Calculated properties

Pt/o-ZrO$_2$/Pt stack in short circuit ((001)-oriented Pca2_1 film, (111)-oriented metal), 8 cation planes thick, fcc Pt strained to fit the film, abrupt single-domain model, polarization counted from cubic fluorite
functional: r2SCAN+rVV10
remark: the same calculation in HSE06 missed its lab check; the electrode is strained by up to 5.3%; an electrode reconstructed
hole SBH at the interface on the head side of the polarization vector: 1.48 eV

a shorted capacitor of polar (Pca21) HfO2 (001) between B-ended TiB2(0001) electrodes, 8 cation planes thick, AlB2-type TiB2 strained to fit the film, abrupt single-domain model, polarization counted from cubic fluorite
functional: TASK on r2SCAN+rVV10 geometries
remark: the same calculation in HSE06 missed its lab check
hole SBH at the interface on the head side of the polarization vector: 2.14 eV